Simulation summary

- hexagonal YTi3N4 (yttrium titanium nitride) (space group #194): GGA-PBEsol cell volume per atom 10.3 Å³ per atom
- rhombohedral CuCrTe2 (copper chromium telluride) (space group #166), under 4 GPa pressure: GGA-PBEsol cell volume per atom 23.3 Å³ per atom